Computed values

Compound	Symmetry	Method	Remark	Energy relative to the CsCl type structure [meV/atom]
TlI	Cmcm	r²SCAN+rVV10	-	-9.40
NbRu	P4/mmm	r²SCAN	doubtful: it includes the strain energy of another functional's geometry	-26.33
WMo	Cmmm	GGA-PBE	doubtful: it includes the strain energy of another functional's geometry	6.04
rhombohedral NiFe	No. 166	SCAN	doubtful: it includes the strain energy of another functional's geometry	-20.47